[r2SCAN meta-GGA] Os2Si2Th (I4/mmm, no. 139): heat of formation = -0.83 eV/atom
[r2SCAN meta-GGA] Sc2Pt2Al (Immm), no spin: heat of formation = -1.20 eV/atom
[r2SCAN meta-GGA] ordered Ge0.5Si0.5O2 (I41md, no. 109): heat of formation = -2.32 eV/atom
[r2SCAN+rVV10] CdCN2 (cadmium cyanamide) (R3m, no. 160): heat of formation = -0.03 eV/atom
[r2SCAN meta-GGA] AlPt2Zn (I4/mmm, no. 139): heat of formation = -0.85 eV/atom
[r2SCAN+rVV10] CsK2S4V (P-4, no. 81): heat of formation = -1.34 eV/atom
[DFT (PBE)] Li2In (Cmcm): heat of formation = -0.30 eV/atom
[r2SCAN meta-GGA] MgNiS4 (P21/c, no. 14): heat of formation = -0.75 eV/atom
[r2SCAN meta-GGA] B4CuNa2Rh3 (C222, no. 21): heat of formation = -0.16 eV/atom
[r2SCAN+U+rVV10] CrO5Sr3 (Pmmm, no. 47): heat of formation = -2.86 eV/atom
[r2SCAN+rVV10] NaOH·2H2O (P-1, no. 2): heat of formation = -1.22 eV/atom
[r2SCAN+U+rVV10] stibivanite (VSb2O5) (C2/c): heat of formation = -1.85 eV/atom
[r2SCAN meta-GGA] CeMg2C2 (P-3m1): heat of formation = -0.04 eV/atom
[r2SCAN meta-GGA] Co4ScSn2Ta (P4/mmm, no. 123): heat of formation = -0.31 eV/atom
[r2SCAN meta-GGA] CrLu2O6 (Ccce, no. 68): heat of formation = -2.95 eV/atom
[r2SCAN+rVV10] Co2O6Te (P42/mnm, no. 136): heat of formation = -1.26 eV/atom
[r2SCAN meta-GGA] B3GeNa (Cmcm, no. 63): heat of formation = -0.13 eV/atom
[r2SCAN meta-GGA] AgAuLi2O4 (P42/mnm, no. 136): heat of formation = -0.96 eV/atom
[r2SCAN+D3] H2NbTi2 (I4/mmm, no. 139): heat of formation = -0.26 eV/atom
[r2SCAN meta-GGA] NaO6Pr2Ru (P21/c, no. 14): heat of formation = -2.57 eV/atom
[r2SCAN meta-GGA] LiYbSi2O6 (C2/c): heat of formation = -3.06 eV/atom
[r2SCAN+rVV10] I2SeSr2 (Pnma, no. 62): heat of formation = -2.08 eV/atom
[r2SCAN+rVV10] dolomite-type B2MgO6Sn: heat of formation = -2.57 eV/atom
[r2SCAN+U] Co5Na3O10 (Cm, no. 8): heat of formation = -1.35 eV/atom
[r2SCAN meta-GGA] CrCl2 (chromium(II) chloride) (Pnnm, no. 58): heat of formation = -1.40 eV/atom [expt.: formation enthalpy -395.4 kJ/mol (orthorhombic, 298 K)]
[r2SCAN+rVV10] BaNi3O6 (P-31m): heat of formation = -1.54 eV/atom
[r2SCAN+rVV10] TaF3 (tantalum trifluoride) (P-1, no. 2): heat of formation = -2.84 eV/atom
[r2SCAN meta-GGA] LiAlF4 (lithium tetrafluoroaluminate) (C2221, no. 20): heat of formation = -3.63 eV/atom
[r2SCANh] Cl6InMgY (P312, no. 149): heat of formation = -2.06 eV/atom
[r2SCAN+rVV10] AsI2Sr2 (C2/m, no. 12): heat of formation = -1.68 eV/atom
[r2SCAN meta-GGA] ReRu2Ta (Fm-3m, no. 225): heat of formation = 0.13 eV/atom
[r2SCAN meta-GGA] AgH3Na2 (Cmc21, no. 36): heat of formation = -0.16 eV/atom